Calculations on NaSb3O4Cl2 (Amm2) with AMSET without the carriers' screening of phonons (r2SCAN's bands fitted to HSE06's, with spin-orbit coupling) yield an n-type carrier mobility at 300 K computed with AMSET of 19 cm2/V·s, an AMSET power factor at 300 K and optimal electron doping of 1.4 μW/(cm K²), an AMSET thermopower at n = 10¹⁹ cm⁻³ and T = 300 K of -217 μV/K, a zT_max (n-type, 300 K, assumed κ_lat) of 0.04, an AMSET-calculated n-type mobility at 300 K along the axis with the second-highest mobility of 23 cm2/V·s and an intrinsic electron–polar-phonon scattering rate at 300 K of 129.1 per ps.